{"formula": "trigonal SrH2SeS", "sg": "No. 156", "xc": "RPA@r2SCAN", "mixing energy relative to SrH2S2 and SrH2Se2 in the P-3m1 structure [meV per atom]": -0.098}